Computed values

| crystal | space group | method | result |
|---|---|---|---|
| tetragonal thallium tetrafluoroaluminate | I4/mcm, #140 | HSE06 | computed electronic band gap 5.41 eV |
| Ga2In2AsSb3 at −2% strain | - | PBEsol | energy relative to the phase-separated binaries 44.0 meV atom⁻¹ |